Simulation summary

We ran r2SCAN+rVV10 on antipolar orthorhombic (Pbca) ZrO2 with Co on 6.25% of the cation sites and compensating vacancies on 3.12% of the O sites (stress-free, one quasi-random Zr30Co2O62 cell) and found that its mean q$_B$(Co) is 1.36 e, its mean q$_B$(Zr) is 2.68 e and its mean q$_B$(O) is -1.34 e. When P21/c Hf$_{0.5}$Zr$_{0.5}$O$_2$ with 9.38% of the cations replaced by Co, charge-balanced by O vacancies at 4.69% site concentration (zero stress, one Zr$_{15}$Hf$_{14}$Co$_3$O$_{61}$ special quasirandom structure (SQS)) is calculated with r2SCAN+rVV10, the mean q$_B$(Co) is 1.37 e, the mean q$_B$(Hf) is 2.71 e, the mean q$_B$(Zr) is 2.68 e and the mean q$_B$(O) is -1.35 e. When HfO$_2$ in the orthorhombic Pbcn structure with 6.25% Co on the cation sublattice and 3.12% charge-compensating vacancies on the O sublattice (zero stress, one Hf$_{30}$Co$_2$O$_{62}$ special quasirandom structure (SQS)) is calculated with r2SCAN+rVV10, the mean q$_B$(Co) is 1.36 e, the mean q$_B$(Hf) is 2.73 e and the mean q$_B$(O) is -1.36 e.